DFT results

compound & symmetry & case & theory & remark & result \\
\hline
Mg4CdHg5S2Se8 & Pm & - & DFT-HSE06 & doubtful: it includes the strain energy of another functional's geometry & mixing enthalpy with respect to R3m Mg2Cd3SSe4 and R3m Mg2Hg3SSe4 0.584 meV per atom \\
Pt3In8Ga & Pm-3m & (111) surface, 7.4 Å film & rev-vdW-DF2 & - & vacuum work function 4.34 eV \\
SrPdZn & Pnma & - & DFT-r2SCAN & - & Debye characteristic temperature from elastic data 222.5 K \\
Ga8TeSe5S2 & Pm & Ge_Ga (site 1 of 8), 1 of 32 replaced & r2SCAN+D3(BJ) & doubtful & energy of substitution 1.99 eV \\
WPt12 & Im-3 & (001) surface, 7.4 Å film & DFT-r2SCAN & - & mean density of states in a window of roughly ±0.2 eV centred on EF 1.052 states/eV per atom \\
VPtS4 & C2/m & neutral S vacancy (next to 2 Pt and 1 V), 36-atom cell & rVV10 & - & mean density of states in a window of roughly ±0.4 eV centred on EF 0.397 states/eV per atom; spin polarisation near the Fermi level 45.08 %; total spin moment ms of the cell 6.203 Bohr magnetons; maximum site-projected spin moment 1.222 Bohr magnetons \\
FePt2Zn & P4/mmm & (110) surface, 3.9 Å film & DFT-PBEsol & - & mean nearest-neighbour distance 2.561 Å; distance between the top and bottom atomic planes of the slab 2.282 Å; minimum nearest-neighbour distance 2.539 Å \\
Ga5Al3Te3Se5 & P3m1 & In_Ga (site 4 of 5), 1 of 15 replaced & r2SCAN+D3(BJ) & - & a 3.887 Å; ⟨d⟩ from the doped site to its 4 NNs 2.636 Å; volume change per atom 0.733 % \\